Computed values

When GaIn5N6 (#156) is calculated with GGA-PBEsol (remark: doubtful), the isotropic shear modulus μ (Hill approximation) is 56.31 GPa, the VRH Young's modulus is 149.1 GPa, the elastic stiffness constant C11 is 217.5 GPa, the elastic stiffness constant C12 is 108.8 GPa, the elastic stiffness constant C13 is 91.52 GPa and the elastic stiffness constant C33 is 250.3 GPa.
We ran GGA-PBE on Pb3S2Se (P-3m1) (+1.5% uniaxial strain along [0001]) (remark: without LO-TO splitting) and found that its highest phonon wavenumber at q = 0 (without LO–TO splitting) is 219 cm-1.